Relaxed structures from a DFT study of interstitial H near the interface of Hf0.5Zr0.5O2/SiO2 on Si(001)

They can include metastable forms and reference structures, such as a clean host or a free molecule. Learned potentials proposed many of the starting structures, and made any amorphous part.

A periodic cell (H9Hf34O260Si244Zr32, charge -1), relaxed in HSE06:
579
Lattice="10.8885 10.8885 0 -10.8885 10.8885 0 1.0861 -0.355 38.0228" pbc="T T T"
O -2.561 8.11 0.23
O -8.028 13.61 0.175
O 2.86 13.61 0.172
O -2.561 18.999 0.228
Si -1.417 9.262 0.271
Si -6.852 14.735 0.297
Si 4.036 14.735 0.293
Si -1.417 20.151 0.266
Si 1.602 1.722 0.426
Si 2.014 7.049 0.379
Si -6.774 9.388 0.44
Si 4.114 9.388 0.441
Si 1.6 12.611 0.426
Si 2.014 17.938 0.374
Si -3.677 6.967 0.506
Si -3.677 17.856 0.505
Si -1.704 3.569 0.628
Si -3.377 12.681 0.586
Si 7.511 12.68 0.584
Si -1.705 14.458 0.629
Si 0.252 19.032 1.55
Si 0.252 8.143 1.553
Si -8.053 10.94 1.634
Si 2.834 10.941 1.633
Si 3.031 5.457 1.726
Si -2.4 10.9 1.722
Si 8.489 10.9 1.72
Si -5.211 13.667 1.671
Si 5.677 13.667 1.669
Si 3.031 16.346 1.722
Si -2.571 5.381 1.813
Si -5.246 8.187 1.756
Si 5.643 8.188 1.757
Si -2.572 16.27 1.813
Si 0.108 2.756 1.863
Si 0.107 13.645 1.864
Si -1.094 6.791 3.003
Si -9.356 9.529 3.005
Si 1.533 9.53 3.006
Si -6.611 12.265 2.989
Si 4.277 12.266 2.988
Si -1.094 17.68 3.002
Si 1.565 4.154 3.075
Si -6.543 6.796 3.132
Si 4.346 6.797 3.134
Si -3.848 9.567 3.054
Si 7.041 9.568 3.054
Si 1.565 15.044 3.073
Si -1.101 1.288 3.198
Si -3.96 4.104 3.167
Si -1.1 12.177 3.199
Si -3.959 14.994 3.168
Si -2.536 2.704 4.442
Si 0.218 5.485 4.447
Si -7.972 8.187 4.391
Si -2.477 8.161 4.376
Si 2.916 8.188 4.392
Si -5.253 10.912 4.391
Si 5.636 10.913 4.389
Si -7.956 13.626 4.385
Si -2.535 13.593 4.443
Si 2.933 13.626 4.384
Si 0.219 16.374 4.445
Si -2.477 19.05 4.376
Si -5.242 5.465 4.542
Si -10.628 10.832 4.5
Si 0.261 10.832 4.502
Si -5.242 16.353 4.544
Si -1.153 4.088 5.777
Si 4.255 4.079 5.81
Si -3.827 6.832 5.808
Si 1.572 6.842 5.785
Si -6.599 9.54 5.765
Si -1.148 9.494 5.801
Si 4.29 9.542 5.765
Si -3.902 12.249 5.785
Si 6.985 12.25 5.785
Si -9.279 12.257 5.791
Si 1.61 12.258 5.791
Si -1.151 14.977 5.776
Si 4.255 14.968 5.809
Si -3.826 17.722 5.808
Si 1.573 17.73 5.784
Si -1.148 20.383 5.801
Si 0.216 2.725 7.135
Si 2.913 5.471 7.141
Si -5.223 8.188 7.141
Si 5.666 8.19 7.141
Si -2.521 10.883 7.118
Si 8.367 10.884 7.117
Si -5.247 13.615 7.144
Si 0.217 13.614 7.135
Si 5.64 13.615 7.145
Si 2.914 16.359 7.14
Si -2.493 5.446 7.168
Si 0.21 8.155 7.171
Si -7.933 10.903 7.163
Si 2.956 10.905 7.164
Si -2.491 16.335 7.167
Si 0.211 19.043 7.169
Si -1.17 1.36 8.478
Si -3.886 4.08 8.502
Si 1.562 4.113 8.493
Si -6.59 6.808 8.494
Si -1.142 6.804 8.541
Si 4.298 6.81 8.494
Si -9.313 9.527 8.501
Si -3.858 9.544 8.506
Si 1.575 9.529 8.502
Si 7.03 9.547 8.505
Si -1.168 12.248 8.478
Si -6.571 12.264 8.527
Si 4.316 12.267 8.529
Si -3.885 14.969 8.5
Si 1.564 15.002 8.494
Si -1.14 17.693 8.54
Si 2.955 2.782 9.838
Si 0.172 10.868 9.832
Si 11.06 10.867 9.83
Si 2.955 13.672 9.843
Si -5.238 5.444 9.866
Si 0.211 5.439 9.89
Si 5.651 5.445 9.862
Si -7.933 8.18 9.861
Si -2.52 8.175 9.882
Si 2.956 8.182 9.862
Si 8.371 8.176 9.879
Si -5.191 10.91 9.874
Si 5.697 10.912 9.874
Si -2.537 13.594 9.857
Si 8.35 13.594 9.859
Si 0.213 16.328 9.891
Si 1.565 1.376 11.074
Si 1.563 12.268 11.078
Si -1.202 4.082 11.202
Si -3.899 6.813 11.224
Si 1.588 6.82 11.218
Si 6.991 6.817 11.218
Si -6.53 9.531 11.203
Si 4.358 9.536 11.203
Si -1.2 14.971 11.2
Si 1.59 17.708 11.221
Si 4.318 4.104 11.269
Si -1.181 9.538 11.266
Si 9.709 9.537 11.265
Si -3.858 12.246 11.29
Si 7.028 12.247 11.293
Si 4.318 14.993 11.277
Si 0.177 2.65 12.434
Si -7.919 10.972 12.404
Si 2.97 10.977 12.408
Si 0.174 13.541 12.441
Si -2.553 5.459 12.58
Si 2.968 5.516 12.604
Si -5.204 8.178 12.639
Si 0.221 8.172 12.578
Si 5.687 8.18 12.633
Si -2.549 16.353 12.572
Si 2.968 16.406 12.612
Si 0.223 19.062 12.579
Si -2.554 10.849 12.701
Si 8.334 10.847 12.699
Si -5.21 13.619 12.657
Si 5.678 13.62 12.667
Si 1.535 4.042 13.703
Si -9.218 9.604 13.746
Si 1.669 9.604 13.742
Si 1.531 14.935 13.711
Si -1.157 6.814 13.928
Si -6.607 12.204 13.928
Si -1.104 12.21 13.935
Si 4.276 12.208 13.939
Si 9.789 12.207 13.928
Si -1.156 17.705 13.927
Si 4.257 6.921 14.046
Si -3.879 15.017 14.021
Si 7.009 15.013 14.039
Si -6.633 6.923 14.058
Si -3.879 9.477 14.154
Si 7.009 9.477 14.153
Si 2.626 2.523 15.067
Si 0.049 5.177 15.062
Si 2.616 13.416 15.08
Si 0.044 16.071 15.07
Si 0.566 0.184 15.167
Si -2.162 2.962 15.189
Si -7.605 8.783 15.223
Si 3.283 8.775 15.211
Si -5.784 10.406 15.23
Si 5.101 10.401 15.229
Si 0.564 11.069 15.167
Si -2.172 13.862 15.186
Si -5.038 5.771 15.337
Si 5.853 5.769 15.321
Si -2.64 7.843 15.47
Si 8.248 7.842 15.468
O 1.565 1.399 15.589
O 1.56 12.284 15.594
O -1.044 4.079 15.653
O -1.054 14.976 15.654
O -3.821 6.766 15.769
O 7.065 6.765 15.763
H 0.84 5.801 16.143
H 0.821 16.69 16.164
O 3.044 3.331 16.408
O 3.013 14.23 16.424
O -2.743 13.11 16.512
O 8.182 13.078 16.519
O 0.339 10.248 16.567
H -5.504 10.835 16.629
H 5.382 10.822 16.631
O 0.334 21.149 16.571
O 5.117 5.412 16.726
O 2.505 8.646 16.676
O 5.115 16.319 16.748
O 2.507 19.56 16.69
O -1.96 8.101 16.946
O -1.961 18.982 16.945
Si 1.312 9.362 17.538
Si 1.304 20.266 17.549
O -4.411 14.476 17.928
O 6.478 14.456 17.863
Si 2.581 3.39 17.959
O -0.835 5.928 17.973
Si -3.036 13.627 18.02
Si 7.859 13.624 18.011
Si 2.569 14.281 17.982
O -0.845 16.823 18.029
O 1.064 3.996 18.077
Si 5.305 4.673 18.145
O 1.063 14.903 18.134
Si 5.313 15.538 18.144
Si -1.082 7.514 18.194
O 0.356 8.252 18.216
Si -1.09 18.414 18.207
O 0.352 19.147 18.216
O -1.67 3.503 18.483
O -1.667 14.38 18.486
O 3.817 4.217 18.629
Si -0.389 4.513 18.646
O -8.241 12.798 18.567
O 2.636 12.795 18.579
O 3.828 15.087 18.638
O -8.904 10.271 18.708
O 2.014 10.255 18.686
Si -0.402 15.402 18.696
O -3.438 12.397 18.951
O 7.446 12.432 18.989
O -4.952 5.544 19.335
O 5.901 5.616 19.315
Si 2.052 11.642 19.533
Si -8.814 11.661 19.548
O -1.852 7.738 19.623
O -1.87 18.687 19.623
O 0.565 1.25 19.921
O 0.528 12.084 19.871
O -4.271 10.111 19.984
O 6.634 10.124 19.982
O -0.182 4.756 20.216
Si -3.394 11.463 20.261
Si 7.514 11.469 20.274
O -0.229 15.621 20.273
O -1.807 11.121 20.433
O 9.108 11.166 20.449
Si -4.532 16.138 20.832
Si -4.529 5.196 20.864
O -7.93 11.519 20.88
O 2.904 11.51 20.89
Si -0.536 11.877 21.046
Si -0.516 1.037 21.077
O -3.078 4.558 21.136
O -3.094 15.47 21.071
Si -1.665 7.99 21.223
Si -1.685 18.912 21.227
Hf -4.88 8.827 21.332
Hf 5.988 8.839 21.316
O -4.551 6.67 21.546
O 6.358 6.723 21.524
O -5.614 15.098 21.47
O 5.262 15.05 21.5
O -0.484 8.938 21.577
O -3.847 12.178 21.621
O -0.491 19.844 21.597
O 3.257 5.799 21.714
O 7.063 12.137 21.661
O 3.277 16.682 21.733
Zr -1.166 4.484 21.85
O -0.864 2.426 21.9
O -6.726 8.277 21.933
O 4.143 8.272 21.931
O -0.882 13.273 21.853
Zr -1.248 15.332 21.887
O -3.014 8.548 22.014
O 7.862 8.629 22.029
O -1.541 6.593 22.092
O -1.593 17.507 22.07
O 2.868 3.187 22.211
Si 3.895 4.412 22.246
O 1.551 7.704 22.219
O 2.815 14.082 22.228
O 1.576 18.607 22.199
O 0.116 11.15 22.343
Si 3.879 15.281 22.273
Si 3.021 7.22 22.428
O 10.996 11.181 22.374
Si 3.045 18.111 22.432
O -5.345 10.253 22.646
O 5.451 10.271 22.619
Hf -7.718 11.982 22.804
Hf 3.052 11.966 22.813
Zr 0.723 20.157 23.14
O 0.396 4.787 23.193
Zr 0.676 9.249 23.166
O 0.334 15.716 23.188
O -8.272 10.011 23.274
O 2.578 9.99 23.296
Zr -3.3 6.66 23.363
Zr 7.584 6.741 23.383
Hf -4.09 11.762 23.557
Hf 6.562 11.784 23.554
O -5.983 12.803 23.626
O 4.84 12.821 23.594
O 1.585 1.847 23.732
H -2.258 10.977 23.68
O 1.467 12.727 23.698
O -4.448 16.001 23.842
O 3.844 4.637 23.898
O -4.427 5.04 23.877
Hf -0.615 12.372 23.925
O -2.514 13.3 23.902
O 3.822 15.497 23.923
Hf -0.451 1.578 23.978
O -2.034 4.891 23.974
O 8.408 12.894 24.039
O -2.068 15.945 23.992
O 3.349 7.236 24.097
O -4.992 7.635 24.113
O 5.867 7.678 24.126
O 3.364 18.124 24.098
Hf 1.865 3.84 24.231
Zr 4.425 9.242 24.167
Zr -6.417 9.254 24.175
Hf 1.765 14.714 24.194
O 0.582 7.839 24.731
O 0.608 18.782 24.712
Zr -0.453 6.033 24.784
O -2.155 7.455 24.83
O -0.096 10.644 24.835
O 10.65 10.676 24.801
Zr -0.456 17.001 24.766
O -2.153 18.455 24.84
O 6.207 10.22 24.948
Hf 5.029 5.972 25.039
O -4.723 10.22 25.006
Hf 5.034 16.841 25.038
O -7.231 11.228 25.124
O 3.656 11.25 25.124
Zr 7.502 14.535 25.076
Zr -3.387 14.663 25.083
O 0.128 3.08 25.314
O 0.061 13.936 25.284
O 1.396 5.493 25.505
O 6.551 12.627 25.542
O 1.367 16.399 25.484
O -4.21 12.616 25.55
Zr -6.291 13.082 25.694
Zr 4.509 13.126 25.74
O 2.74 3.001 25.932
O 2.664 13.908 25.91
O -5.324 14.948 25.982
O 5.574 14.941 25.997
Hf 2.144 7.343 26.076
O -7.18 8.791 26.086
O 3.694 8.802 26.078
Hf 2.159 18.236 26.066
O -4.184 6.294 26.384
O 6.734 6.277 26.359
O 3.762 6.085 26.582
O -2.235 9.765 26.567
O 8.62 9.808 26.594
O -1.114 16.929 26.643
O 3.755 16.953 26.57
O -1.094 6.012 26.662
Hf -2.576 7.605 26.834
Hf 8.305 7.63 26.838
Hf -0.335 10.462 26.836
Hf 10.545 10.465 26.842
Zr -4.023 10.676 26.808
Zr 6.82 10.675 26.809
O 1.281 20.034 26.94
O 1.47 0.796 26.958
O -2.903 3.77 26.974
O 1.282 9.137 26.958
Zr -7.838 10.504 26.962
Zr 3.025 10.501 26.978
O 1.473 11.699 26.999
O -2.915 14.678 27.021
O -0.938 1.493 27.13
O -0.964 12.371 27.125
Hf 0.949 2.732 27.205
Hf 0.898 13.632 27.164
O -6.137 11.804 27.373
O 4.707 11.823 27.383
O -4.321 8.829 27.638
O 6.525 8.833 27.619
Zr -4.391 4.956 27.952
Zr -4.381 15.843 27.969
O 1.88 6.877 28.116
O -0.919 7.93 28.107
O 1.881 17.771 28.103
O -0.919 18.845 28.088
O 7.266 12.069 28.224
O -0.488 3.94 28.268
O -3.61 12.058 28.262
O -0.498 14.839 28.257
O 2.259 3.776 28.389
O 2.24 14.656 28.37
Hf -2.016 13.425 28.462
Hf 8.882 13.423 28.452
O -5.972 14.6 28.549
O 4.905 14.588 28.532
Zr 3.347 16.37 28.549
Zr 3.361 5.491 28.559
O -2.857 6.185 28.61
O -2.86 17.102 28.616
Hf -0.922 5.884 28.812
Hf -0.928 16.783 28.795
O -5.691 6.429 28.911
O 5.201 6.446 28.919
O -0.269 10.34 28.948
O 10.622 10.351 28.939
O -8.11 9.707 28.958
O 2.781 9.707 28.965
Zr 0.832 19.426 29.047
Zr 0.823 8.531 29.06
Zr -5.282 12.802 29.253
Zr 5.598 12.804 29.254
O 0.914 1.889 29.457
Hf -5.101 8.354 29.452
Hf 5.779 8.365 29.458
O 0.882 12.784 29.477
O -3.595 14.377 29.5
O 7.295 14.371 29.483
O -5.484 10.473 29.698
O 5.401 10.49 29.693
O -7.15 12.4 29.954
O 3.73 12.407 29.957
O 0.173 6.951 30.207
O 0.168 17.849 30.189
Hf 2.365 2.975 30.278
O 9.245 12.769 30.341
Hf 2.344 13.864 30.264
O 2.895 5.112 30.45
O -1.655 12.77 30.357
O 2.876 15.999 30.437
O -3.508 8.222 30.47
O 7.381 8.243 30.461
Hf -7.271 10.371 30.587
Hf 3.612 10.382 30.594
Zr -0.014 11.387 30.662
Zr 10.886 11.391 30.658
O -1.334 4.658 30.84
O -1.336 15.548 30.834
O -6.451 8.493 30.985
O 4.441 8.507 30.99
O 0.902 9.369 30.98
O 0.904 20.263 30.97
O -5.037 13.392 31.336
O 5.85 13.398 31.33
Zr -2.966 14.14 31.488
Zr 7.922 14.145 31.477
O 1.979 0.863 31.686
O 1.071 3.696 31.742
O 1.975 11.744 31.687
O 1.068 14.586 31.747
Si -3.168 8.432 32.028
Si 7.721 8.439 32.023
Si -0.3 15.395 32.048
O 3.517 3.391 32.144
Si -0.295 4.504 32.053
O 3.514 14.285 32.132
O -3.797 4.953 32.181
Hf 0.278 7.871 32.221
O -3.797 15.843 32.183
Hf 0.278 18.762 32.211
O 2.413 7.225 32.343
O -1.708 7.879 32.294
O 2.41 18.113 32.337
O -1.708 18.771 32.284
O -3.416 9.978 32.406
O 7.475 9.984 32.405
O -1.004 11.018 32.388
O 9.89 11.022 32.379
Zr 2.525 5.195 32.546
Zr 2.519 16.083 32.539
Si -6.051 13.497 32.603
Si 4.831 13.502 32.596
O 0.354 5.823 32.706
O -3.075 12.619 32.746
O 7.821 12.624 32.731
O 0.348 16.717 32.697
O -7.655 9.854 32.782
O 3.234 9.855 32.79
O -4.362 7.618 32.865
O 6.529 7.621 32.857
Hf -6.813 7.969 33.026
Hf 4.076 7.972 33.034
Si -2.476 11.157 33.025
Si 8.419 11.162 33.018
O -6.619 12.025 33.001
O 4.264 12.028 32.991
O 4.758 16.863 33.048
O 4.758 5.979 33.051
Si -8.125 11.374 33.075
Si 2.759 11.375 33.077
O -1.082 3.601 33.183
Si -4.487 5.968 33.193
Si 6.402 5.972 33.191
O -1.089 14.494 33.18
O -5.457 14.216 33.944
O 5.428 14.216 33.938
O 0.313 8.717 34.024
O 0.31 19.605 34.017
O 1.939 0.79 34.398
O 1.936 11.681 34.399
O 2.454 5.24 34.508
O 2.449 16.128 34.502
O -3.679 5.856 34.608
O -2.628 10.966 34.648
O 8.267 10.975 34.641
O -3.682 16.752 34.608
Si -0.879 3.446 34.832
Si -0.882 14.335 34.83
O 3.436 7.653 34.906
O 3.434 18.54 34.899
O 0.641 2.888 35.194
O 0.639 13.78 35.192
O 3.497 2.539 35.441
O -1.239 4.913 35.398
O -1.607 7.466 35.354
O -2.067 13.397 35.361
O 3.495 13.429 35.439
O 8.82 13.402 35.363
O -1.245 15.801 35.397
O -1.608 18.355 35.351
Si -0.117 19.035 35.449
Si 1.972 1.948 35.538
Si 2.469 6.493 35.527
Si -0.116 8.146 35.455
Si 1.969 12.841 35.537
Si -5.769 13.693 35.467
Si 5.118 13.693 35.462
Si 2.467 17.381 35.52
Si -2.385 6.065 35.573
O -4.672 12.481 35.618
O 6.217 12.482 35.611
Si -2.387 16.956 35.573
Si -3.063 12.147 35.655
Si 7.826 12.15 35.653
O 0.963 7.007 35.837
O 0.962 17.896 35.831
O -0.075 9.226 36.703
O -5.448 14.691 36.721
O 5.44 14.69 36.717
O -0.075 20.115 36.698
O 1.889 1.25 37.001
O 2.897 5.919 36.99
O 1.886 12.143 37
O 2.896 16.809 36.985
O -3.01 6.005 37.073
O -3.011 16.896 37.073
O -2.732 11.693 37.162
O 8.155 11.693 37.159
H -0.136 3.643 37.325
H -5.041 9.609 37.255
H 5.846 9.608 37.255
H -0.137 14.531 37.325
O -6.774 7.906 37.993
O 4.113 7.906 37.996
